r2SCAN+U run on Sr2MnO4 (P21/c) finished: Mn 3d orbital occupancy per atom = 4.9, band center ε_3d − E_VBM of occupied Mn states = -4.22 eV, O 2p orbital occupancy per atom = 5.1, band center ε_2p − E_VBM of occupied O states = -3.23 eV
DFT (r2SCAN) run on Y8CoSn2 (C2/m) finished: Sn 5p orbital occupancy per atom = 3.2, barycentre of the filled part of the Sn 5p band referenced to the Fermi energy = -2.18 eV
DFT (r2SCAN) run on Ba₂Rh₆SnAs (R3̄, No. 148) finished: Ba 5p orbital occupancy per atom = 6.0, barycentre of the filled part of the Ba 5p band referenced to the Fermi energy = -13.70 eV, Rh 4d orbital occupancy per atom = 8.4, barycentre of the filled part of the Rh 4d band referenced to the Fermi energy = -2.51 eV, Sn 5s orbital occupancy per atom = 1.4, barycentre of the filled part of the Sn 5s band referenced to the Fermi energy = -8.15 eV
r2SCAN+rVV10 run on C₂₀H₃₄N₂NiO₄P₂S₄ (P1̄, No. 2) finished: C 2p orbital occupancy per atom = 2.9, band center ε_2p − E_VBM of occupied C states = -5.84 eV, P 3p orbital occupancy per atom = 1.3, band center ε_3p − E_VBM of occupied P states = -5.94 eV, O 2p orbital occupancy per atom = 4.4, band center ε_2p − E_VBM of occupied O states = -5.34 eV
DFT (r2SCAN) run on La₂MgPd₃As₄ (P4̄m2, No. 115) finished: As 4s orbital occupancy per atom = 1.6, barycentre of the filled part of the As 4s band referenced to the Fermi energy = -11.54 eV, As 4p orbital occupancy per atom = 3.8, barycentre of the filled part of the As 4p band referenced to the Fermi energy = -3.76 eV
DFT (r2SCAN) run on CaAg₂GaAl (Imm2, No. 44) finished: Al 3p orbital occupancy per atom = 2.5, barycentre of the filled part of the Al 3p band referenced to the Fermi energy = -2.83 eV
r2SCAN+rVV10 run on LiTi3Se6 (P-3m1) finished: Ti 3d orbital occupancy per atom = 2.7, barycentre of the filled part of the Ti 3d band referenced to the Fermi energy = -3.09 eV, Se 4p orbital occupancy per atom = 4.6, barycentre of the filled part of the Se 4p band referenced to the Fermi energy = -3.40 eV
r2SCAN+rVV10 run on C₂₂H₂₄Er₂O₁₆ (P1̄, No. 2) finished: O 2p orbital occupancy per atom = 4.8, band center ε_2p − E_VBM of occupied O states = -3.26 eV
DFT (r2SCAN) run on Eu(HF)(BF4)2F (P21/m) finished: H 1s orbital occupancy per atom = 0.3, band center ε_1s − E_VBM of occupied H states = -6.37 eV, F 2p orbital occupancy per atom = 5.5, band center ε_2p − E_VBM of occupied F states = -2.76 eV
r2SCAN+rVV10 run on C₁₆H₁₂Cd₃N₂O₁₆ (P1̄, No. 2) finished: N 2p orbital occupancy per atom = 3.6, band center ε_2p − E_VBM of occupied N states = -4.17 eV, H 1s orbital occupancy per atom = 0.5, band center ε_1s − E_VBM of occupied H states = -6.08 eV, Cd 4d orbital occupancy per atom = 10, band center ε_4d − E_VBM of occupied Cd states = -5.79 eV
r2SCAN+U run on La5Mo2O12 (P1) finished: O 2p orbital occupancy per atom = 4.8, band center ε_2p − E_VBM of occupied O states = -3.17 eV
DFT (r2SCAN) run on ScTiCuGa (F4̄3m, No. 216) finished: Ga 4s orbital occupancy per atom = 1.3, barycentre of the filled part of the Ga 4s band referenced to the Fermi energy = -6.65 eV, Ga 4p orbital occupancy per atom = 2.9, barycentre of the filled part of the Ga 4p band referenced to the Fermi energy = -2.31 eV
DFT (r2SCAN) run on B2 LiAg finished: Ag 4d orbital occupancy per atom = 9.9, barycentre of the filled part of the Ag 4d band referenced to the Fermi energy = -4.95 eV
DFT (r2SCAN) run on Zr₃Ir₆Si₅ (Pmmn, No. 59) finished: Zr 4d orbital occupancy per atom = 3.0, barycentre of the filled part of the Zr 4d band referenced to the Fermi energy = -2.86 eV, Ir 5d orbital occupancy per atom = 8.1, barycentre of the filled part of the Ir 5d band referenced to the Fermi energy = -3.81 eV, Si 3p orbital occupancy per atom = 2.8, barycentre of the filled part of the Si 3p band referenced to the Fermi energy = -4.62 eV
r2SCAN+rVV10 run on CsLuZnS₃ (Cmcm, No. 63) finished: Cs 5p orbital occupancy per atom = 6.0, band center ε_5p − E_VBM of occupied Cs states = -7.64 eV, Lu 5d orbital occupancy per atom = 2.0, Lu 4f orbital occupancy per atom = 14, band center ε_4f − E_VBM of occupied Lu states = -3.69 eV, Zn 3d orbital occupancy per atom = 10
DFT (r2SCAN) run on LaTcO₄Cl (C2/m, No. 12) finished: La 5d orbital occupancy per atom = 1.1, band center ε_5d − E_VBM of occupied La states = -4.43 eV, La 4f orbital occupancy per atom = 0.2, band center ε_4f − E_VBM of occupied La states = -3.46 eV, Tc 4d orbital occupancy per atom = 4.4, band center ε_4d − E_VBM of occupied Tc states = -6.11 eV
DFT (r2SCAN) run on Yb2Ti2O7 (Fd-3m) finished: Yb 5d orbital occupancy per atom = 1.1, band center ε_5d − E_VBM of occupied Yb states = -3.40 eV, Yb 4f orbital occupancy per atom = 13.1, band center ε_4f − E_VBM of occupied Yb states = -1.47 eV, Ti 3d orbital occupancy per atom = 1.9, band center ε_3d − E_VBM of occupied Ti states = -3.58 eV
r2SCAN+U run on HfVO₄ (P2/c, No. 13) finished: Hf 5d orbital occupancy per atom = 1.6, band center ε_5d − E_VBM of occupied Hf states = -4.99 eV, V 3d orbital occupancy per atom = 2.9, band center ε_3d − E_VBM of occupied V states = -3.71 eV, O 2p orbital occupancy per atom = 4.9, band center ε_2p − E_VBM of occupied O states = -4.05 eV
DFT (r2SCAN) run on Rb₂KHoF₆ (P2₁/c, No. 14) finished: F 2p orbital occupancy per atom = 5.7, band center ε_2p − E_VBM of occupied F states = -0.55 eV
r2SCAN+rVV10 run on CsGeI3 (C2/m) finished: Cs 5p orbital occupancy per atom = 6.0, band center ε_5p − E_VBM of occupied Cs states = -8.59 eV, Ge 4s orbital occupancy per atom = 2.0, band center ε_4s − E_VBM of occupied Ge states = -6.92 eV, Ge 4p orbital occupancy per atom = 1.9, I 5p orbital occupancy per atom = 5.3
DFT (r2SCAN) run on LiGd(CN₂)₂ (P2₁/m, No. 11) finished: Gd 5d orbital occupancy per atom = 1.3, band center ε_5d − E_VBM of occupied Gd states = -3.86 eV, Gd 4f orbital occupancy per atom = 7.1, band center ε_4f − E_VBM of occupied Gd states = -3.58 eV, C 2p orbital occupancy per atom = 1.9, band center ε_2p − E_VBM of occupied C states = -4.83 eV
DFT (r2SCAN) run on CaPdAl₅ (P4/mmm, No. 123) finished: Pd 4d orbital occupancy per atom = 9.3, barycentre of the filled part of the Pd 4d band referenced to the Fermi energy = -4.75 eV, Al 3p orbital occupancy per atom = 2.2, barycentre of the filled part of the Al 3p band referenced to the Fermi energy = -3.24 eV
r2SCAN+U run on BaCrF₆ (C2/m, No. 12) finished: Ba 5p orbital occupancy per atom = 6.0, band center ε_5p − E_VBM of occupied Ba states = -9.72 eV, Cr 3d orbital occupancy per atom = 3.6, band center ε_3d − E_VBM of occupied Cr states = -3.37 eV, F 2p orbital occupancy per atom = 5.6, band center ε_2p − E_VBM of occupied F states = -3.05 eV
r2SCAN+rVV10 run on TaSeS (R3m, No. 160) finished: Ta 5d orbital occupancy per atom = 3.8, Se 4p orbital occupancy per atom = 4.3, barycentre of the filled part of the Se 4p band referenced to the Fermi energy = -3.03 eV, S 3p orbital occupancy per atom = 4.4, barycentre of the filled part of the S 3p band referenced to the Fermi energy = -3.57 eV
r2SCAN+rVV10 run on TaNb₂WTe₈ (Imm2, No. 44) finished: Ta 5d orbital occupancy per atom = 4.1, barycentre of the filled part of the Ta 5d band referenced to the Fermi energy = -2.41 eV, Nb 4d orbital occupancy per atom = 4.3, barycentre of the filled part of the Nb 4d band referenced to the Fermi energy = -2.34 eV, W 5d orbital occupancy per atom = 5.1, barycentre of the filled part of the W 5d band referenced to the Fermi energy = -2.45 eV
DFT (r2SCAN) run on K4Pd(PO4)2 (C2/m) finished: K 3p orbital occupancy per atom = 6.0, band center ε_3p − E_VBM of occupied K states = -12.11 eV, Pd 4d orbital occupancy per atom = 8.6, band center ε_4d − E_VBM of occupied Pd states = -1.44 eV, P 3p orbital occupancy per atom = 1.1, band center ε_3p − E_VBM of occupied P states = -5.27 eV
DFT (r2SCAN) run on CaNiCuP2 (I-4m2) finished: Ni 3d orbital occupancy per atom = 9.0, barycentre of the filled part of the Ni 3d band referenced to the Fermi energy = -2.11 eV, Cu 3d orbital occupancy per atom = 9.7, barycentre of the filled part of the Cu 3d band referenced to the Fermi energy = -3.97 eV, P 3p orbital occupancy per atom = 4.1, barycentre of the filled part of the P 3p band referenced to the Fermi energy = -4.73 eV
DFT (r2SCAN) run on MgIr₂Sn (P4/mmm, No. 123) finished: Ir 5d orbital occupancy per atom = 8.4, barycentre of the filled part of the Ir 5d band referenced to the Fermi energy = -3.17 eV, Sn 5s orbital occupancy per atom = 1.3, barycentre of the filled part of the Sn 5s band referenced to the Fermi energy = -9.54 eV, Sn 5p orbital occupancy per atom = 2.7, barycentre of the filled part of the Sn 5p band referenced to the Fermi energy = -5.39 eV
r2SCAN+rVV10 run on Ca(ClO₂)₂ (Ccce, No. 68) finished: Cl 3p orbital occupancy per atom = 3.5, band center ε_3p − E_VBM of occupied Cl states = -5.65 eV, O 2p orbital occupancy per atom = 4.7, band center ε_2p − E_VBM of occupied O states = -3.81 eV
DFT (r2SCAN) run on Ca2Rh4InSn3 (P-4m2) finished: Sn 5s orbital occupancy per atom = 1.4, barycentre of the filled part of the Sn 5s band referenced to the Fermi energy = -7.95 eV, Sn 5p orbital occupancy per atom = 2.8, barycentre of the filled part of the Sn 5p band referenced to the Fermi energy = -3.17 eV
DFT (r2SCAN) run on CaYRhGa (Amm2) finished: Ga 4p orbital occupancy per atom = 2.6, barycentre of the filled part of the Ga 4p band referenced to the Fermi energy = -2.09 eV
r2SCAN+rVV10 run on Ac₄ThP₅ (I4/m, No. 87) finished: Ac 6d orbital occupancy per atom = 2.0, Ac 5f orbital occupancy per atom = 0.4, barycentre of the filled part of the Ac 5f band referenced to the Fermi energy = -3.32 eV, Th 6d orbital occupancy per atom = 2.4, Th 5f orbital occupancy per atom = 0.5, barycentre of the filled part of the Th 5f band referenced to the Fermi energy = -1.98 eV